With PBEsol, we obtain for a neutral V_{Bi} center (site 1 of 2) in Bi₂In₃Sb (P3m1, trigonal) (24-atom supercell, referenced to the pure elements) a formation energy of 1.72 eV.
With PBEsol, we obtain for a neutral Al-on-Pt antisite in B20 AlPt (P213) (32-atom cell, Pt-rich) a formation energy of 4.10 eV.
Calculations on a neutral Mo_{W} center (site 2 of 2) in MoNbS₈W₂ (Pmm2, orthorhombic) (24-atom supercell, referenced to the pure elements) with PBE+D3(BJ) yield a formation energy of -0.19 eV.
Calculations on a neutral Sn-on-Si antisite (site 1 of 2) in SnSiC2 (P3m1) (32-atom cell, from the pure elements) with MACE-MPA-0+D3(BJ) (machine-learned potential) yield a formation energy of 1.53 eV.